## a-InGaZnO4 model prepared by cooling at 270 K/ps, In atom (bonded to 4 O; 3.42 Å from the defect) at interstitial H (charge +1; as a hydroxyl; nearest metals Zn at 2.4 Å, Zn at 2.5 Å, Ga at 2.6 Å, In at 2.8 Å and Zn at 2.8 Å)
HSE06 on r2SCAN geometries results
remark: such values missed their lab check, which had only other elements; a learned potential made the glass; includes a lasting rearrangement of the glass
C_Q(¹¹⁵In): 158 MHz